Calculated properties

With HSEsol, we obtain for PbHg3Cd8S12 (space group P1) an enthalpy of formation of -0.58 eV per atom.

Calculations on LaRu2Al2B (space group P4/mmm) with r2SCAN meta-GGA yield an enthalpy of formation of -0.68 eV per atom.

Calculations on PrBi7Ti6O24 (space group P1) with r2SCAN meta-GGA yield an enthalpy of formation of -2.46 eV per atom.

With r2SCAN meta-GGA, we obtain for Ti2Te (space group Pnma) (spin-unpolarized) an enthalpy of formation of -0.53 eV per atom.

Calculations on HfZr3 (space group P-6m2) with r2SCAN meta-GGA yield an enthalpy of formation of 0.03 eV per atom.

Calculations on BaRu2O8 (space group C2/m) with r2SCAN+U yield an enthalpy of formation of -1.10 eV per atom.

With r2SCAN+U, we obtain for BaYFeO4 (space group Pnma) an enthalpy of formation of -2.96 eV per atom.

With r2SCAN+rVV10, we obtain for Nb3WSe8 (space group P63/mmc) an enthalpy of formation of -0.89 eV per atom.

Calculations on Mg6HfS8 (space group Fm-3m) with r2SCAN meta-GGA yield an enthalpy of formation of -1.70 eV per atom.

Calculations on HfSnO4 (space group Cmmm) with r2SCAN+rVV10 yield an enthalpy of formation of -2.88 eV per atom.

Calculations on SrAg4In8 (space group I4/mmm) with r2SCAN meta-GGA yield an enthalpy of formation of -0.17 eV per atom.

Calculations on MnHfBr6 (space group R3) with r2SCAN+rVV10 yield an enthalpy of formation of -1.45 eV per atom.

With r2SCANh, we obtain for Mg2Ti3O8 (space group P63mc) an enthalpy of formation of -3.25 eV per atom.

Calculations on TiSn2O4 (space group P42/mbc) with HSEsol yield an enthalpy of formation of -2.13 eV per atom.

With DFT (PBEsol), we obtain for Ti7VN8 (space group Fm-3m) an enthalpy of formation of -1.83 eV per atom.

With r2SCAN meta-GGA, we obtain for LiAlSi (space group F-43m) an enthalpy of formation of -0.25 eV per atom.

Calculations on Al3BC3 (space group P63cm) with r2SCAN meta-GGA yield an enthalpy of formation of -0.23 eV per atom.

With r2SCAN meta-GGA, we obtain for BaGaGe (space group P-6m2) an enthalpy of formation of -0.64 eV per atom.

With r2SCAN meta-GGA, we obtain for Rb2In2B2P4O16(OH)2 (space group P-1) an enthalpy of formation of -2.30 eV per atom.

With r2SCAN meta-GGA, we obtain for Ag2BiO3 (space group Pnn2) an enthalpy of formation of -0.64 eV per atom.

With r2SCAN meta-GGA, we obtain for ScTiB4 (space group P6/mmm) an enthalpy of formation of -1.01 eV per atom.

Calculations on RbInO (space group C2/m) with r2SCAN+rVV10 yield an enthalpy of formation of -1.27 eV per atom.

Calculations on barium gallate (space group P63) with r2SCAN meta-GGA yield an enthalpy of formation of -2.45 eV per atom.

Calculations on SrTcP (space group P4/nmm) with r2SCAN+rVV10 yield an enthalpy of formation of -0.77 eV per atom.

Calculations on NaNi5As3 (space group Cmcm) with r2SCAN meta-GGA yield an enthalpy of formation of -0.36 eV per atom.

Calculations on bcc magnesium with r2SCAN meta-GGA yield an enthalpy of formation of 0.03 eV per atom.

Calculations on Sr5Au2O8 (space group I4/mmm) with r2SCAN meta-GGA yield an enthalpy of formation of -2.20 eV per atom.

With r2SCAN meta-GGA, we obtain for Sc3Ni2Al4 (space group P-6) an enthalpy of formation of -0.63 eV per atom.

Calculations on Sr12YCu12Sc11Se36 (space group C2/m) with r2SCAN meta-GGA yield an enthalpy of formation of -1.70 eV per atom.

Calculations on Hf7Ru(P2O7)8 (space group P1) with r2SCAN meta-GGA yield an enthalpy of formation of -2.76 eV per atom.

Calculations on Ca16Sn15AsO48 (space group P-1) with r2SCANh yield an enthalpy of formation of -2.46 eV per atom.

Calculations on petedunnite (CaZnSi2O6) (space group C2/c) with r2SCAN meta-GGA yield an enthalpy of formation of -2.87 eV per atom.